Simulation summary

r2SCAN+rVV10 predicts that KEu4S5 (C2/m) has a shortest Eu–S bond length of 2.84 Å and a shortest K–S bond length of 3.07 Å.
r2SCAN gives the Ta-Pd compound TaPd5 (Cmmm) a Drude plasma frequency of 3.88 eV, an RMS Fermi velocity of 4.23 ×10⁵ m/s, a ρλ of 16.2 ×10⁻¹⁶ Ω m², a minimum plasma frequency of 2.99 eV, a highest plasma frequency ωp in any direction of 4.27 eV and a resistivity scaling figure of merit ρλ for the best axis of 13.6 ×10⁻¹⁶ Ω m².
r2SCAN predicts that Sc2Zr4Ge3C3 (C2/c) has a Sc-site Vzz of 1.98 ×10²¹ V/m², a scandium electric field gradient (EFG) asymmetry parameter of 0.18, a Sc NQCC (absolute value) of 10.6 MHz and a Sc NQR frequency ν_NQR (highest line) of 2.25 MHz.
r2SCAN predicts that the Cr-Pd-Pt compound Cr2Pd4Pt3 (C2/m) has a magnetic moment per atom of 0.00 μB per atom.
r2SCAN predicts that CaHf7O15 (calcium hafnium oxide) (P-1) has an average Ca Bader charge of 1.61 e, an average Hf Bader charge of 2.72 e and an average O Bader charge of -1.38 e.
r2SCAN+rVV10 gives Hg2BeTe3 (mercury beryllium telluride) (Cmc21) an electron occupation of the 5d subshell per mercury atom of 10, a VBM-referenced center of mass of the occupied Hg 5d partial DOS of -7.05 eV, an electron occupation of the 5s subshell per tellurium atom of 1.7, a VBM-referenced center of mass of the occupied Te 5s partial DOS of -11.38 eV, an electron occupation of the 5p subshell per tellurium atom of 4.6 and a VBM-referenced center of mass of the occupied Te 5p partial DOS of -2.61 eV.
r2SCAN+U predicts that YCoF7 (yttrium cobalt fluoride) (P21/c) has an electron occupation of the 4d subshell per yttrium atom of 0.9, a VBM-referenced center of mass of the occupied Y 4d partial DOS of -2.68 eV, an electron occupation of the 3d subshell per cobalt atom of 6.6, a VBM-referenced center of mass of the occupied Co 3d partial DOS of -3.63 eV, an electron occupation of the 2p subshell per fluorine atom of 5.5 and a VBM-referenced center of mass of the occupied F 2p partial DOS of -2.00 eV.
r2SCAN+U+rVV10 gives CuZn(OH)3Cl (P21/m) an energy above the hull (EAH) of 1 meV atom⁻¹ and a D_calc of 3.66 g/cm^3.